Calculated properties

crystal	case	theory	remark	result
HfO2(-111) (monoclinic, clean surface)	Cl atom (bonded to 2 Hf of the surface) of reacted GeCl4 (split into Cl3Ge (on Hf and O) and Cl (on Hf)), areal coverage of 0.76 per square nanometer	HSE06 ΔSCF on r²SCAN+rVV10 geometries	not checked against measurements; other products may be lower	Cl 2p3/2 core-level shift (CLS) from the line of Cl bound to Ge in gas-phase GeCl4 -3.03 eV
hydroxylated monoclinic ZrO2(-111), with 4.5 bridging OH per nm²	Cl atom (bonded to Mo; one of 2 alike) of intact adsorbed MoOCl4, coverage 0.75 per nm²	r²SCAN ΔSCF on r²SCAN+rVV10 geometries	not checked against measurements; a bond of the surface opens	Cl 2p3/2 core-level shift (CLS) from the line of Cl bound to Mo in gas-phase MoOCl4 -2.95 eV; initial-state component of the Cl 2p3/2 binding energy shift with respect to Cl bound to Mo in gaseous MoOCl4 -1.92 eV; final-state contribution to the Cl 2p3/2 core-level shift relative to Cl bonded to Mo in gas-phase MoOCl4 -1.03 eV
hydroxylated α-Al2O3(0001) surface with 15.3 bridging OH groups per nm²	Cl atom (in Cl3HOW; bonded to W; one of 3 alike) of the adsorbed product of the step O-WCl4* + H2O → O-WCl3(OH)* + HCl (earlier: WCl5 binds at O-H and loses Cl as HCl), areal coverage of 0.73 per square nanometer	HSE06 ΔSCF on r²SCAN+rVV10 geometries	not checked against measurements; the product may have lower forms	Cl 2p3/2 core-level shift (CLS) from the line of Cl bound to H in gas-phase HCl -5.22 eV